Simulation summary

| compound | case | method | remark | electric quadrupole coupling constant C_Q of the O-17 nucleus [MHz] | EFG asymmetry parameter η |
|---|---|---|---|---|---|
| a-InGaZnO4 (cooling rate 3 K/ps) | O atom (bonded to 2 In and 1 Ga; to 2 In, 1 Ga and 1 Zn without the defect; 3.36 Å from the defect) at an O vacancy (charge 0; the missing O was bonded to 1 In, 1 Ga and 1 Zn; nearest metals In at 1.7 Å, Zn at 2.0 Å, Ga at 2.1 Å, Zn at 2.8 Å and Ga at 3.1 Å) | r2SCAN | such values missed their lab check; a learned potential made the glass; it may ionize in a larger cell | 4.20 | 0.55 |